r2SCAN+rVV10 predicts that hexafluoroacetylacetone (enol) adsorbed on amorphous HfO2 with 6.7 F per nm² (coverage 0.84 per nm², intact) (remark: one small patch, and a learned potential made the glass; the surface is metastable, as it has a lower form; a bond of the surface opens) has a shortest O-Hf bond length between adsorbate and surface of 2.07 Å and a shortest C-O bond length between adsorbate and surface of 1.45 Å.